Within ωB97M-V/SMD//B3LYP-D4, the intermediate in the aqueous cleavage of the W-O bond of WO2(OH)-OWO2OH (a cluster model of WO3) by F⁻ (1 further explicit water, etchant at 1 mol/L, a path on which the metal first binds the new group; at this point: with the bond whole and a new group other than water on the metal) is found to have a W-O Wiberg bond order (bond to the leaving group) of 0.76, an intrinsic atomic orbital charge on the central W of 2.09 e, an intrinsic atomic orbital charge on the leaving O of -0.84 e and a W-F Wiberg bond order (new bond) of 0.59.